Compound & Space group & System & Functional & Remark & Result \\
\hline
terbium-doped Hf₀.₅Zr₀.₅O₂, monoclinic P21/c polymorph, 18.8% cation-site substitution, 4.69% of O sites vacant as compensation & - & stress-free, one quasi-random Hf13Zr13Tb6O61 cell & r2SCAN+rVV10 & - & effective coordination number of Tb 6.6; mean bond length of Tb 2.300 Å; effective coordination number of Hf 6.6; mean bond length of Hf 2.127 Å; effective coordination number of Zr 6.2; mean bond length of Zr 2.122 Å \\
beta-Si₃N₄ (0001) (clean surface) & - & N atom (bonded to 2 C and Ta) of intact adsorbed Ta(NtBu)(NEt2)3, coverage 0.67 per nm² & PBEsol ΔSCF on r2SCAN+rVV10 geometries & not checked against measurements; the surface is metastable, as it has a lower form & core-level N 1s binding-energy shift (relative to N bonded to 2 C and Ta in gaseous Ta(NtBu)(NEt2)3) 1.37 eV \\
ferroelectric orthorhombic hafnium(IV) oxide & - & C_O-Si_Hf, charge -1, spin 1/2, on the O site with 4 Hf at a mean 2.18 Å, about C1 symmetry & DD-PBE0 on HSE06 geometries & this charge is never the stable one; the electron may be partly the host's own & net spin on all the C atoms 0.70 electrons; net spin on all the Hf atoms 0.11 electrons; net spin on all the O atoms 0.19 electrons; net spin on all the Si atoms 0.00 electrons \\
Mn migration along the Σ9 (114)[1-10] symmetrical tilt grain boundary in fcc Cu & - & - & DFT-r2SCAN & this method missed its lab check & segregation energy from its most stable site in bulk Cu (negative if bound) -0.29 eV \\
GaFI₂ + HI → GaI₃ + HF (gas-phase protonolysis) & - & - & transition-state theory with Eckart tunneling on ωB97M-V//ωB97X-D3(BJ) & this method missed its lab check on rates; overstated, as the saddle lies below the reactants & log10 of the reaction probability per collision (100 °C, high-pressure limit) -3.3; log10 of the reaction probability per collision (200 °C, high-pressure limit) -3.5; log10 of the reaction probability per collision (300 °C, high-pressure limit) -3.6; log10 of the reaction probability per collision (400 °C, high-pressure limit) -3.7 \\
2H-tungsten(IV) sulfide & P6₃/mmc & Nb_W-V_W, 2H polytype, at the measured lattice, charge -1 & DFT-r2SCAN & such values missed their lab check, which had only other elements & initial-state S 2p binding-energy shift from the perfect crystal (mean over 2 atoms 3.7 Å from the defect's centre, the higher in value of 2 sorts there) -0.67 eV; initial-state W 4f binding-energy shift from the perfect crystal (one atom 4.1 Å from the defect's centre) -0.10 eV; initial-state W 4f binding-energy shift from the perfect crystal (one atom 4.2 Å from the defect's centre, the lower in value of 2 sorts there) -0.41 eV; initial-state W 4f binding-energy shift from the perfect crystal (one atom 4.2 Å from the defect's centre, the higher in value of 2 sorts there) -0.11 eV; initial-state W 4f binding-energy shift from the perfect crystal (one atom 4.7 Å from the defect's centre, the lower in value of 2 sorts there) -0.43 eV; initial-state W 4f binding-energy shift from the perfect crystal (one atom 4.7 Å from the defect's centre, the higher in value of 2 sorts there) -0.12 eV \\
an O vacancy near the interface of Al2SiO5 on GaN(0001) & - & 0.8 Å into the amorphous Al2SiO5 from interface 1, the Ga face, (0001), of GaN against Al2SiO5, total charge 0, reaction: the O vacancy + H2 → 2 H on its cations & DFT-r2SCAN & one path at one site in one model; the reactants have a lower arrangement; only H's modes are counted, with one too many at the saddle; not checked against measurements & zero-point correction to the forward barrier (with hydrogen) -0.069 eV; zero-point correction to the forward barrier (with deuterium) -0.049 eV; zero-point correction to the reverse barrier (with hydrogen) -0.057 eV; zero-point correction to the reverse barrier (with deuterium) -0.041 eV; zero-point correction to the reaction energy (with hydrogen) -0.012 eV; zero-point correction to the reaction energy (with deuterium) -0.008 eV \\
otherwise H-terminated Si(001)-(2×1) with rebonded SB steps & - & reaction CH3* + H* → CH4(g) (recombinative desorption) at two neighbouring rebonded atoms at a step's foot (Si-CH3 and Ge-H), 4.73 nm² cell & HSE06-D3(BJ)//r2SCAN+rVV10 & not checked against measurements; a state with two lone dangling bonds may have a lower, spin-polarized form & reaction energy (to the separated products) 1.81 eV; reaction energy (to the adsorbed products, before desorption) 1.64 eV; desorption energy of the gaseous product 0.17 eV \\